DFT results

crystal & system & method & remark & E$_{B}$(Ta 4f7/2) − E$_{B}$(substrate Ta 4f7/2) [eV] \\
\hline
bare cubic TaN(100), distorted & surface Ta atom (bonded to 5 N, and to C of the adsorbate; 0.5 Å below the adsorbate-free surface's top heavy atom) beside intact adsorbed acetone, coverage 0.65 per nm² & RPBE ΔSCF on r²SCAN+rVV10 geometries & its lab check passed, but had no case like this; the thin slab distorts; the surface is metastable, as it has a lower form; the slab is probably too thin, so it may be 0.4 eV off & -0.50 \\